(001) silicon with HfO2 over a nitrogen-containing SiO2 interlayer, Hf atom (bonded to 6 O at 1.93 to 2.32 Å; 5.0 Å into the amorphous HfO2 from the SiO2/HfO2 interface nearest the channel's upper face) in a stack; PBEsol ΔSCF on HSE06 geometries (remark: atoms' shifts narrowly missed their lab check; one small model of the interface; a final state kept from drawing electrons into an empty level; the frozen core made Hf's shifts 21% too large in test molecules); Hf 4f XPS peak shift towards higher binding energy from the average position inside the amorphous HfO2 -0.18 eV; Hf 4f binding energy shift without final-state screening, measured from the average line inside the amorphous HfO2 -0.25 eV; core-hole screening contribution to the Hf 4f shift with respect to the average line in the interior of the amorphous HfO2 0.07 eV